First-principles data

Calculations on Sr12Al14O33 (S12A7) (P1) with PBE0 yield a formation energy of -3.1 eV/atom.

Calculations on Sr3Zn4Al2 (C2/m) with DFT (PBEsol) yield a formation energy of -0.2 eV/atom.

With DFT (r2SCAN), we obtain for CuMn2Te4 (Fd-3m) a formation energy of -0.4 eV/atom.

Calculations on AlTa2O6 (Cmmm) with r²SCAN0 yield a formation energy of -3.1 eV/atom.

Calculations on trigonal BaSi2 (P-3m1) with DFT (r2SCAN) yield a formation energy of -0.4 eV/atom. When BaSi2 (Pnma) is measured, the formation enthalpy is -36.6 kcal/mol (298 K).

Calculations on Re4As5S4 (F-43m) with DFT (r2SCAN) yield a formation energy of -0.4 eV/atom.

With DFT (r2SCAN), we obtain for Ca3ZnSi2 (Pnma) a formation energy of -0.5 eV/atom.

Calculations on Ca3MgTe4 (Cmmm) with HSEsol yield a formation energy of -1.6 eV/atom.

With hybrid DFT (HSE06), we obtain for Ba2Cu2ZrS5 (C2/m) a formation energy of -1.6 eV/atom.

Calculations on Co6AlGe (P4/mmm) with DFT (r2SCAN) yield a formation energy of -0.1 eV/atom.

Calculations on HfTe2 (P-3m1) with vdW-DF3-opt2 yield a formation energy of -0.8 eV/atom.

Calculations on ScZr2Bi (Cmcm) with DFT (r2SCAN) yield a formation energy of -0.3 eV/atom.